DFT-PBEsol gives orthorhombic Ru₄SiGe (Pmc2₁) (1:1 superlattice) a density of states within about 0.4 eV of the Fermi energy of 0.836 states/eV per atom, a Voigt–Reuss–Hill shear modulus of 107.0 GPa, a VRH-averaged elastic modulus E of 283.9 GPa, a highest phonon frequency at q = 0 for the cell used in the calculation of 375.5 cm⁻¹, a Poisson's ratio (Hill) of 0.327 and an aggregate compressional wave velocity VP of 6.271 km s⁻¹.
DFT-r2SCAN predicts that Ir3PtNi2 (P3m1) has a density of states within about 0.4 eV of the Fermi energy of 1.092 states/eV per atom, a spin polarization around the Fermi energy of -18.05 % and a largest local magnetic moment (spin contribution) of 0.985 Bohr magnetons.
DFT-r2SCAN predicts that monoclinic Nb₂Se₃ (niobium selenide) (P2₁/m) has a density of states within about 0.4 eV of the Fermi energy of 0.456 states/eV per atom.
mBEEF gives trigonal TiMoS₂TeSe (P3m1) (1:1 superlattice) a density of states within about 0.4 eV of the Fermi energy of 0.343 states/eV per atom.